{"formula": "hydrogen-passivated Si0.5Ge0.5(100)-(2×1) surface with a single H on every dimer atom", "case": "reaction Ge-H* + SiMe3(NMe2) → Ge-SiMe3* + HNMe2 (SiMe3(NMe2) = (dimethylamino)trimethylsilane), 1.22 nm² surface unit cell", "xc": "ωB97M-V//r2SCAN+rVV10", "remark": "r2SCAN+rVV10 missed its lab check on barriers; one random arrangement of the alloy", "E_a from the adsorbed state [eV]": 1.00, "E_TS − E(separated reactants) [eV]": 0.46}
{"formula": "Yb-doped, O-deficient tetragonal ZrO2 (P42/nmc) with Yb on 6.25% of cation sites and compensating vacancies on 1.56% of O sites", "case": "no applied stress, one SQS realization with cell contents Zr30Yb2O63", "xc": "PBEsol", "remark": "not checked against measurements", "short lattice constant of the pseudocubic cell [Å]": 5.080, "middle pseudocubic lattice parameter [Å]": 5.085, "longest cell edge in the pseudocubic setting [Å]": 5.157}
{"formula": "an isolated pair of neutral Tc and Cd atoms", "case": "lowest electronic state found, spin-unrestricted", "xc": "scalar-relativistic MP2", "remark": "unlike r2SCAN's", "N↑ − N↓ at 1.3 Å separation": 1, "N↑ − N↓ at 1.6 Å separation": 1, "N↑ − N↓ at 2 Å separation": 5}
{"formula": "AlAs", "sg": "F-43m", "case": "intrinsic stacking fault on (111), under 2% tensile biaxial strain in the plane", "xc": "r2SCAN", "expansion normal to the fault plane [Å]": 0.032, "electron potential energy discontinuity at the fault, positive if higher on the cation-face side [eV]": 0.066}
{"formula": "water-solvated C4H7NO4", "case": "singlet, protonated at amine N and carboxyl O; ligand, in any protonation state: iminodiacetate", "xc": "ωB97M-V/SMD//B3LYP-D4 with 12 explicit outer waters", "mean sum of IAO partial charges on the outer water molecules [e]": -0.05}
{"formula": "2H-WSe2", "sg": "P6_3/mmc, No. 194", "case": "Mo replacing W", "xc": "r2SCAN+rVV10 with HSE06 band edges", "remark": "a further charge may be stable", "only stable charge state [e]": 0.00}
{"formula": "a single W adatom on two layers of pseudomorphic Nb on W(110)", "xc": "transition-state theory on RPBE with r2SCAN+rVV10's prefactor", "remark": "not checked against measurements; the added element's arrangement is assumed", "k_hop per path along the easiest direction (T = 25 °C) [s⁻¹]": 1.2e+06, "k_hop per path along the easiest direction (T = 100 °C) [s⁻¹]": 1.9e+07, "k_hop per path along the easiest direction (T = 250 °C) [s⁻¹]": 4.8e+08, "k_hop per path along the easiest direction (T = 400 °C) [s⁻¹]": 2.8e+09}
{"formula": "gas-phase reaction Ru(acac)3 + H2O → Ru(OH)(acac)2 + Hacac", "case": "acac: acetylacetonato", "xc": "transition-state theory on PBE0-D3(BJ)", "remark": "not checked against measurements; the saddle lies below the separated products; the barrier from the reactants' complex may be much higher", "log10 k_eff (s⁻¹) per molecule at 100 Pa co-reactant pressure and 200 °C": -7.5, "log10 k_eff (s⁻¹) per molecule at 100 Pa co-reactant pressure and 300 °C": -5.8, "log10 k_eff (s⁻¹) per molecule at 100 Pa co-reactant pressure and 400 °C": -4.5}
{"formula": "gaseous GaMe2(nBu)⁺", "case": "doublet, cation of: butyldimethylgallium", "xc": "ωB97X-D3(BJ)", "shortest center-to-ligand Ga-C distance [Å]": 1.932, "maximum centre-to-ligand Ga–C distance [Å]": 2.310, "smallest C–Ga–C valence angle [°]": 103, "maximum C–Ga–C valence angle [°]": 150}
{"formula": "zinc-blende GaP", "sg": "F-43m", "case": "Ru on Ga's site, net spin 2 μB at charge -1 and 3 μB at charge -2", "xc": "HSE06", "remark": "the spin is unsure; such barriers missed their lab check, and real ones can be far lower", "classical activation energy for electron capture at charge -1, from the CC diagram [eV]": 0.09, "activation barrier for capture of an electron at charge -1, Marcus model [eV]": 0.08}
{"formula": "CH3C adsorbed on Si-terminated tetragonal MoSi2(112)", "case": "1.24 nm² surface supercell", "xc": "r2SCAN+rVV10//rev-vdW-DF2", "remark": "not checked against measurements; the surface itself rearranges", "average formation energy per adsorbate with respect to CH4 and H2 gases, 4.8 adsorbates/nm² [eV]": 1.73, "average formation energy per adsorbate with respect to CH4 and H2 gases, 5.6 adsorbates/nm² [eV]": 1.80, "average formation energy per adsorbate with respect to CH4 and H2 gases, 6.5 adsorbates/nm² [eV]": 1.89, "average formation energy per adsorbate with respect to CH4 and H2 gases, 7.3 adsorbates/nm² [eV]": 1.98, "average formation energy per adsorbate with respect to CH4 and H2 gases, 8.9 adsorbates/nm² [eV]": 2.24}
{"formula": "Sn on Hf's site in free-standing monolayer 1T-HfS2", "xc": "HSE06", "remark": "the defect holds the carrier little better than the perfect sheet does; such values missed their lab check", "trap level E_t − E_v (2+/0) [eV]": -0.29, "trap depth E_c − E_t (2+/0) [eV]": 2.47, "vacuum-aligned ε(+2/0) [eV]": -7.35}
{"formula": "single Mo adatom on Cu(111) with 0.25 ML Bi substituted into the top layer", "xc": "r2SCAN+rVV10", "remark": "the adatom is metastable, as it's lower once it enters or rearranges the surface; functionals disagree on its spin; the added element's arrangement is assumed", "energy change for site exchange with a surface atom [eV]": -1.421}
{"formula": "zinc blende BP", "sg": "F-43m, No. 216", "case": "Ni interstitial", "xc": "DD-RSH-CAM", "remark": "a lower state may be missing; this method missed its lab check on levels", "300 K emission peak width (FWHM) for capture of a VBM hole by the 0 charge state [eV]": 0.23}
{"formula": "amorphous-phase InGaZnO4", "case": "O atom (bonded to 1 In and 2 Ga; 3.90 Å from the defect) at an O vacancy holding two H (charge +2; as one H on metal and a hydroxyl; the missing O was bonded to 3 In and 1 Zn; nearest metals In at 2.0 Å, In at 2.3 Å, In at 2.4 Å, Zn at 2.4 Å and Zn at 3.0 Å)", "xc": "r2SCAN", "remark": "such values missed their lab check; a learned potential made the glass", "NQCC C_Q for ¹⁷O [MHz]": -3.39, "asymmetry η_Q of the quadrupole coupling tensor": 0.88}
{"formula": "gaseous VO2Cl", "case": "name: chlorodioxovanadium", "xc": "CCSD(T)//ωB97X-D3(BJ)", "remark": "not checked against measurements", "electron affinity E(optimized neutral) − E(optimized anion) [eV]": 2.85}